At the SevenNet-l3i5 (machine-learned potential) level, Cd5SnS5Te (P3m1) shows a formation enthalpy of -0.4 eV/atom. At the LC-ωPBE level, Ca2CdO3 (P-3m1) shows a computed min. direct gap of 9.655 eV.